Computed values

Calculations on an atomically thin sheet of MnPtSe4 in No. 12 (1-layer) with r2SCAN+rVV10 (remark: not the ground state) yield a mean distance to the nearest neighbour of 2.489 Å, a height between the outermost atoms of 2.761 Å, a lattice constant a of 3.617 Å and a lattice constant b of 6.224 Å.

With rMS-RPBEl, we obtain for the (100) Li4OBr2 surface in No. 139 (d_slab = 3.9 Å) an electron affinity of 1.29 eV.

Calculations on the (010) Ti4Fe2As3 surface in No. 38 (d_slab = 11.1 Å) with PBEsol yield a work function of 4.00 eV.

Calculations on Pt4Cu5 in I4/mmm with PET-OMat-S (machine-learned potential) yield a bulk modulus of 186 GPa.

Calculations on an atomically thin sheet of BiSb3Te6 in No. 6 (1-layer) with LDA yield a hole mass (harmonic mean over directions) of 0.461 m_e.

Calculations on a neutral vacancy on the C sublattice (V_C) (site 4 of 4) in Ti3W3Al2C4 in No. 156 (48-atom supercell, referenced to the pure elements) with PBEsol yield a formation energy of 2.15 eV.

With optB88-vdW, we obtain for the (100) Ti2Pd2Ag surface in No. 127 (d_slab = 3.7 Å) a density of states within about 0.2 eV of the Fermi level of 1.620 states/eV per atom.

With HSE06, we obtain for the (100) surface of Mg4CuZn in I422 (6.5 Å film) a theoretical band gap of 0.00 eV.